Simulation summary

Calculations on Ti2MoCr3 (P4/mmm) with rev-vdW-DF2 yield a density of states within about 0.4 eV of the Fermi level of 1.346 states/eV per atom.

Calculations on Lu(Rh) in A15 Cr3Rh (Pm-3n) (x_Lu = 25%) with EV93 yield a density of states within about 0.4 eV of the Fermi level of 1.201 states/eV per atom.

Calculations on Nb substituting for Zr in ZrNi4P2 (P42/mnm) (1 in 4) with MGGAC (remark: doubtful: the average over energy may be far from the value at the Fermi level itself, and can even change the other way) yield a density of states within about 0.4 eV of the Fermi level of 0.693 states/eV per atom.

Calculations on Si(Ge) in TiRuGe (Pnma) (1 of 8 replaced) with HISS yield a density of states within about 0.4 eV of the Fermi level of 0.111 states/eV per atom.

With PBEsol, we obtain for a neutral Zr vacancy in Zr4TiN5 (I4/m) (30-atom cell) a density of states within about 0.4 eV of the Fermi level of 0.290 states/eV per atom.

With r²SCAN+rVV10, we obtain for Pd(Ru) in NbRuCu4 (F-43m) (x_Pd = 12.5%) a density of states within about 0.4 eV of the Fermi level of 0.529 states/eV per atom.

Calculations on Fe3Pt (P63/mmc) with PBEsol yield a density of states within about 0.4 eV of the Fermi level of 1.292 states/eV per atom, a spin polarisation near the Fermi level of -26.58 % and a largest spin moment on one atom of 2.620 μB. In the lab, Fe3Pt (Cu3Au type, Pm-3m) shows an ordered moment of 2.7 μB (for Fe, 4.2 K, atomically ordered).

Calculations on PdAl4Si (R-3m) with PBEsol (remark: doubtful) yield a density of states within about 0.4 eV of the Fermi level of 0.341 states/eV per atom.

With r²SCAN+rVV10, we obtain for a neutral Mn vacancy in BaCaMn2O5 (P4/mmm) (36-atom cell) (remark: not the ground state) a density of states within about 0.4 eV of the Fermi level of 0.129 states/eV per atom, a spin polarisation near the Fermi level of 99.91 %, a net spin moment of the cell of 25 μB and a largest spin moment on one atom of 3.509 μB.

With r2SCAN, we obtain for S substituting for B in Mn2FeB2 (P4/mbm) (12.5% S) a density of states within about 0.4 eV of the Fermi level of 0.448 states/eV per atom, a spin polarisation near the Fermi level of 21.01 %, a net spin moment of the cell of 29.17 μB and a largest spin moment on one atom of 2.779 μB.

With r2SCAN, we obtain for Hf(Ti) (site 2 of 2) in Ba2LaTi3O9 (P2/m) (1 of 6 replaced) a density of states within about 0.4 eV of the Fermi level of 0.242 states/eV per atom.

Calculations on Al(Ga) in CaScGa (P4/nmm) (1 of 8 replaced) with HSE06 (remark: doubtful: the average over energy may be far from the value at the Fermi level itself, and can even change the other way) yield a density of states within about 0.4 eV of the Fermi level of 0.431 states/eV per atom.

Calculations on D019 Fe3Ga with HISS yield a density of states within about 0.4 eV of the Fermi level of 0.364 states/eV per atom, a spin polarisation near the Fermi level of -35.35 % and a largest spin moment on one atom of 3.120 μB. As measured, Fe3Ga (Fm-3m) has an ordered moment of 2.18 μB (for Fe, 298 K, site D).

Calculations on Ir8Rh4Co4Al15Ga (R3m) with TM yield a density of states within about 0.4 eV of the Fermi level of 0.376 states/eV per atom.

With HSE06, we obtain for Ta(Pt) in Cr3Si-type Nb3Pt (1 of 8 replaced) a density of states within about 0.4 eV of the Fermi level of 0.736 states/eV per atom.

With r²SCAN+D3(BJ), we obtain for a vanadium dopant on a tantalum site in tantalum disulfide (TaS2) (R-3m) (1 of 8 replaced) a density of states within about 0.4 eV of the Fermi level of 0.436 states/eV per atom, a spin polarisation near the Fermi level of 15.79 % and a largest spin moment on one atom of 1.955 μB.

Calculations on neutral V(Au) (site 1 of 4) in CaAu4Al8Si (P4mm) (supercell size: 28 atoms) with r2SCAN yield a density of states within about 0.4 eV of the Fermi level of 0.287 states/eV per atom.

With PBEsol, we obtain for Al(Ni) in Sr2NiCuSb2 (P-6m2) (1 of 4 replaced) (remark: doubtful) a density of states within about 0.4 eV of the Fermi level of 0.345 states/eV per atom.

Calculations on a neutral Zr vacancy (site 2 of 2) in Zr4C2SbS (P-6m2) (32-atom cell) with PBEsol yield a density of states within about 0.4 eV of the Fermi level of 0.369 states/eV per atom.

Calculations on neutral V(Zn) in Mg2ScZn (F-43m) (supercell size: 32 atoms) with PBEsol yield a density of states within about 0.4 eV of the Fermi level of 0.486 states/eV per atom.

Calculations on Ti(V) in V2Ir9Zn (P4/mmm) (1 of 8 replaced) with HSE06 yield a density of states within about 0.4 eV of the Fermi level of 0.544 states/eV per atom.

Calculations on Cd(Al) (14-fold site) in LaCu4Al8 (C2/m) (1 of 16 replaced) with r²SCAN+D4+SOC yield a density of states within about 0.4 eV of the Fermi level of 0.246 states/eV per atom.

Calculations on HfPdCu (P4/nmm) with HSE06 yield a density of states within about 0.4 eV of the Fermi level of 0.262 states/eV per atom.

With PBEsol, we obtain for neutral V(Zn) (5-fold site) in Sr3YZn4 (P4/mmm) (supercell size: 32 atoms) a density of states within about 0.4 eV of the Fermi level of 0.729 states/eV per atom.

Calculations on Sc(Ti) (14-fold site) in titanium (Ti) (P6/mmm) (1 of 36 replaced) with r2SCAN yield a density of states within about 0.4 eV of the Fermi level of 0.994 states/eV per atom.

With WC, we obtain for AgCuZnGeTe4 (I-4) a density of states within about 0.4 eV of the Fermi level of 0.202 states/eV per atom.

Calculations on neutral Ti(W) in Ti5WRu4 (P4/mmm) (supercell size: 40 atoms) with PBEsol yield a density of states within about 0.4 eV of the Fermi level of 0.515 states/eV per atom.

Calculations on neutral V(Ta) in TaWCr2 (Fm-3m) (supercell size: 32 atoms) with PBEsol yield a density of states within about 0.4 eV of the Fermi level of 0.826 states/eV per atom.

Calculations on Rh(Ir) (site 1 of 3) in MgSc6Ir5 (C2/m) (1 of 10 replaced) with r2SCAN yield a density of states within about 0.4 eV of the Fermi level of 0.348 states/eV per atom.

Calculations on neutral Al(Ti) in Ti3Ir2NiAl3 (P-62m) (supercell size: 27 atoms) with LDA (remark: doubtful: the average over energy may be far from the value at the Fermi level itself, and can even change the other way) yield a density of states within about 0.4 eV of the Fermi level of 0.498 states/eV per atom.

With PBEsol, we obtain for Au(In) in Bi2Te3-type indium(III) telluride (x_Au = 25%) a density of states within about 0.4 eV of the Fermi level of 0.412 states/eV per atom.

With PBEsol, we obtain for Fe(Pd) (next to 8 Mg, 1 Ni and 5 Pd) in Mg5Pd4Ni (P4/mmm) (1 of 16 replaced) a density of states within about 0.4 eV of the Fermi level of 0.396 states/eV per atom, a spin polarisation near the Fermi level of -16.25 %, a net spin moment of the cell of 1.867 μB and a largest spin moment on one atom of 2.315 μB.